DFT results

amorphous SiO2 with 4.1 OH per nm², band of the bend of OH bonded to Si (mixed with the motion of the slab's own bonds; Si-O stretch of OH bonded to Si; the 2nd highest in wavenumber of 3 such; one mode per cell) at the reacting site before the step O-H* + Si(nPr)(OMe)3 → O-Si(OMe)3* + C3H8, 1.5 nm² cell by rev-vdW-DF2 (remark: not checked against measurements; one small patch, and a learned potential made the glass; less sure, as it couples to atoms that were held) -> IR intensity per cell from the dynamic dipole normal to the surface 62 km/mol